Calculated properties

Mg2BeHgZn2Te6 (C2), +2.25% shear strain between [100] and [010] by HSE06 -> computed smallest direct gap 2.039 eV
Sc₄La₃GaO₁₂ (P-1, triclinic) by DD-RSH-CAM -> computed smallest direct gap 5.981 eV